## SbMe3 adsorbed on α-cristobalite SiO2(101) with 4.9 single silanols per nm², 0.61 intact molecules per nm²
RPBE-D3//r2SCAN+rVV10 results
remark: the same calculation in r2SCAN+rVV10 missed its lab check
E_ads (negative for stable adsorption): -0.45 eV